| crystal | space group | system | functional | remark | result |
|---|---|---|---|---|---|
| SmNiSi3 | Cmmm, No. 65 | (010) facet | RPA, on RPBE's structures | - | E_ads^RPA(CO) -1.23 eV |
| Zr2Rh6H | Fm-3m, No. 225 | (111) facet | RPA, on RPBE's structures | - | E_ads^RPA(CO) -1.86 eV |
| Ca2PdZn | R3m, No. 160 | (0001) facet | RPA, on RPBE's structures | - | E_ads^RPA(CO) -0.44 eV |
| MgSnP2 | I-42d, No. 122 | (110) facet, sites: 1 | the study of adsorption in the RPA (on RPBE's orbitals and r²SCAN+rVV10's structures) | - | E_ads^RPA(CO) -0.17 eV |
| TiVC2 | R-3m, No. 166 | (10-14) facet | RPA, on RPBE's structures | - | E_ads^RPA(CO) -0.01 eV |
| WSi | P4/nmm | (001) surface, sites: 2 | RPA, on RPBE's structures | - | E_ads^RPA(CO) -0.47 eV |
| C15 Laves phase BaPd2 | - | (111) facet | RPA, on RPBE's structures | - | E_ads^RPA(CO) -1.47 eV |
| Ti4ON | Cmmm | (010) surface, sites: 2 | RPA, on RPBE's structures | - | E_ads^RPA(CO) -2.28 eV |
| Li2PdBr4 | C2/m, No. 12 | (20-1) facet, sites: 2 | the study of adsorption in the RPA (on RPBE's orbitals and r²SCAN+rVV10's structures) | - | E_ads^RPA(CO) 0.05 eV |
| ErBiTe3 | R3m, No. 160 | (11-20) facet, sites: 1 | the study of adsorption in the RPA (on RPBE's orbitals and r²SCAN+rVV10's structures) | - | E_ads^RPA(CO) -0.51 eV |
| β-Nb2N | - | (10-11) facet | RPA, on RPBE's structures | - | E_ads^RPA(CO) -3.12 eV |
| MgNi2Si2 | Cmcm, No. 63 | (001) facet | RPA, on RPBE's structures | - | E_ads^RPA(CO) -0.29 eV |
| Sr2Rh3Ge | R-3m | (0001) surface | RPA, on RPBE's structures | - | E_ads^RPA(CO) -2.70 eV |
| Tb2Ir3Ga | R-3m, No. 166 | (01-12) facet | RPA, on RPBE's structures | - | E_ads^RPA(CO) -2.45 eV |
| B2 LiAg | - | (110) facet | RPA, on RPBE's structures | relaxed again to a volume 10% larger than its try's | E_ads^RPA(CO) -0.20 eV |
| ScZr2N3 | Immm, No. 71 | (101) facet | RPA, on RPBE's structures | - | E_ads^RPA(CO) -1.04 eV |
| Hf3TiIn2C2 | P3m1, No. 156 | (0001) facet | RPA, on RPBE's structures | - | E_ads^RPA(CO) -2.36 eV |
| Hf2CN | R-3m | (10-14) surface | RPA, on RPBE's structures | - | E_ads^RPA(CO) -0.47 eV |
| RuGe2 | C2/m | (20-1) surface, sites: 1 | RPA, on RPBE's structures | - | E_ads^RPA(CO) -0.24 eV; E_ads^RPA(COOH) -0.37 eV; ΔΔE_ads(CO − COOH) at the RPA level 0.13 eV |
| Sr3Ag2Ge3 | Cmcm, No. 63 | (001) facet | RPA, on RPBE's structures | - | E_ads^RPA(CO) -1.32 eV |
| MnP-type RhSb | - | (001) facet, sites: 2 | RPA, on RPBE's structures | - | E_ads^RPA(CO) -0.96 eV |
| Pd5Au2Sb | I4/mmm, No. 139 | (001) facet | RPA, on RPBE's structures | - | E_ads^RPA(CO) -1.06 eV |
| ZrNiAl | P-62m, No. 189 | (10-11) facet | RPA, on RPBE's structures | - | E_ads^RPA(CO) -2.65 eV |
| L21-Ni2TiAl | - | (110) facet | RPA, on RPBE's structures | - | E_ads^RPA(CO) -1.76 eV |
| Nb3GaSi | Cmmm | (001) surface, sites: 2 | RPA, on RPBE's structures | - | E_ads^RPA(CO) -3.27 eV |
| CeMgRu | C2/m | (310) surface | RPA, on RPBE's structures | - | E_ads^RPA(CO) -1.97 eV |
| TaNi7P2 | I4/mmm, No. 139 | (001) facet | RPA, on RPBE's structures | - | E_ads^RPA(CO) -1.25 eV |
| Sc2NbAlB8 | P6/mmm | (0001) surface | RPA, on RPBE's structures | - | E_ads^RPA(CO) -1.65 eV |
| B2 TmIr | - | (110) facet | RPA, on RPBE's structures | - | E_ads^RPA(CO) -1.67 eV |
| ScZrN2 | R-3m, No. 166 | (10-14) facet, sites: 2 | RPA, on RPBE's structures | - | E_ads^RPA(CO) -0.33 eV |
| Ta2Nb | Fmmm, No. 69 | (001) facet | RPA, on RPBE's structures | - | E_ads^RPA(CO) -2.59 eV |
| La2Ru3Ge5 | Ibam, No. 72 | (110) facet | RPA, on RPBE's structures | - | E_ads^RPA(CO) -2.26 eV |